Crystal	Space group	Case	Theory	Remark	Result
MnFeNi₂	Pmmm	biaxially strained by -2% in the (001) plane	PET-OMat-S (machine-learned potential)	doubtful: it relaxed to a cell whose proportions differ from the given one's by over 8%	total energy per atom referenced to zero strain 8.399 meV atom⁻¹; average of the two in-plane principal stresses (tension taken as positive) -5.669 GPa
W2Ta	Fmmm	-	EAM (force field)	-	lowest zone-center optical phonon frequency (negative if imaginary) 87.20 cm^-1
TaNb₃N₄	Cmmm	-	PET-MAD-S 1.6 (machine-learned potential)	-	Voigt–Reuss–Hill shear modulus 78.67 GPa; isotropic Young's modulus in the Voigt–Reuss–Hill (VRH) scheme 213.7 GPa
Cd₃ZnS₄	Pm	-	r2SCAN	-	average volume per atom 23.9 Å³ per atom
cubic antiperovskite Ba₃NBi	-	-	HSEsol	-	computed electronic band gap 0.54 eV
Mg₄PdO₆	R-3c	-	HSE06@PBE	-	computed electronic band gap 3.71 eV
CdMgSSe	P3m1	uniaxial strain ∥ [1-100]: +1.5%, transverse dimensions constant	PBE	-	reciprocal of the direction-averaged inverse hole effective mass 0.411 m_e; total energy per atom referenced to zero strain 1.118 meV atom⁻¹; applied uniaxial stress (σ > 0 for tension) 1.081 GPa
In₂Al₂P₃As	R3m	-	LAK	-	m_e* 0.32 m_e